Formula  Space group  System  Method  Remark  Result
HZO  Pc, monoclinic  H-F pair (H_i–F_O), on the O sublattice with 1 Hf and 2 Zr neighbours, average bond length 2.11 Å, total magnetization 1 μB for q = +1 and 0 μB for q = 0, in a metastable structure at q = 0  DD-r²SCAN  one charge is never the lowest (negative U)  mass-weighted displacement ΔQ between the charge states (+1/0) 4.76 amu^½ Å; largest displacement of an atom between the charge states (+1/0) 0.48 Å
monoclinic zirconium dioxide  P2_1/c, monoclinic  Sr on the Zr site (Sr_Zr), spin-polarized, total moment 2 μB at charge state +2 and 1 μB at charge state +1, not the lowest-energy structure but a metastable one at charge state +1  DFT-r2SCAN  the same atoms are lower as another defect; one charge would lose its carrier to a band  mass-weighted displacement ΔQ between the charge states (+2/+1) 1.18 amu^½ Å; largest displacement of an atom between the charge states (+2/+1) 0.06 Å
cubic diamond (carbon)  -  substitutional Mg atom (Mg_C), M_tot = 2 μ_B at q = 0, M_tot = 1 μ_B at q = -1  DFT-r2SCAN  -  mass-weighted displacement ΔQ between the charge states (0/-1) 0.32 amu^½ Å; largest displacement of an atom between the charge states (0/-1) 0.04 Å
4H-silicon carbide  P6_3mc, hexagonal  C-C pair (C_i–C_i), M_tot = 0 μ_B at q = +2, M_tot = 1 μ_B at q = +1  DD-r²SCAN  -  mass-weighted displacement ΔQ between the charge states (+2/+1) 0.77 amu^½ Å; largest displacement of an atom between the charge states (+2/+1) 0.10 Å
hafnon (hafnium silicate)  -  Mn on the Hf site (Mn_Hf), M_tot = 4 μ_B at q = -1, M_tot = 5 μ_B at q = -2  DD-r²SCAN  -  mass-weighted displacement ΔQ between the charge states (-1/-2) 2.96 amu^½ Å; largest displacement of an atom between the charge states (-1/-2) 0.20 Å
corundum (aluminum oxide)  -  vacancy-Ge pair (V_O–Ge_Al), M_tot = 1 μ_B at q = +2, M_tot = 0 μ_B at q = +1  DFT-HSE06  one charge is never the lowest (negative U)  mass-weighted displacement ΔQ between the charge states (+2/+1) 3.88 amu^½ Å; largest displacement of an atom between the charge states (+2/+1) 0.43 Å
aluminum nitride  -  N self-interstitial (N_i), M_tot = 1 μ_B at q = 0, M_tot = 0 μ_B at q = -1  DFT-r2SCAN  -  mass-weighted displacement ΔQ between the charge states (0/-1) 3.46 amu^½ Å; largest displacement of an atom between the charge states (0/-1) 0.53 Å
silicon  -  N-As pair (N_i–As_Si), M_tot = 0 μ_B at q = +2, M_tot = 1 μ_B at q = +1  DD-r²SCAN  one charge is never the lowest (negative U); the pair isn't bound at some charges  mass-weighted displacement ΔQ between the charge states (+2/+1) 1.41 amu^½ Å; largest displacement of an atom between the charge states (+2/+1) 0.23 Å
quartz (silica)  P3_221, trigonal  Mg-F pair (Mg_Si–F_O), M_tot = 0 μ_B at q = +1, M_tot = 1 μ_B at q = 0  HISS  it has rearranged away from the named sites  mass-weighted displacement ΔQ between the charge states (+1/0) 13.60 amu^½ Å; largest displacement of an atom between the charge states (+1/0) 1.65 Å
zinc-blende SiGe  F-43m, cubic  vacancy-P pair (V_Ge–P_Si), atomically ordered alloy, net magnetization 1 μB/cell (q = 0), 0 μB/cell (q = -1)  HISS  the same atoms are lower as another defect  mass-weighted displacement ΔQ between the charge states (0/-1) 5.82 amu^½ Å; largest displacement of an atom between the charge states (0/-1) 0.56 Å
hafnia  Pca2_1, orthorhombic  Si on the Hf site (Si_Hf), M_tot = 1 μ_B at q = -1, M_tot = 0 μ_B at q = -2  HISS  -  mass-weighted displacement ΔQ between the charge states (-1/-2) 2.47 amu^½ Å; largest displacement of an atom between the charge states (-1/-2) 0.17 Å
near-interface H_i at the GaAs(001)/pseudomorphic In0.5Ga0.5P interface  -  5.3 Å deep on the In0.5Ga0.5P side of interface 1, q = +1 bonds to 1 P, q = -1 bonds to 1 Ga  DFT-HSE06  one site in one model; its depth differs with its charge; this method missed its lab check; includes rebonding  mass-weighted displacement ΔQ between the charge states (+1/-1) 10.5 amu^½ Å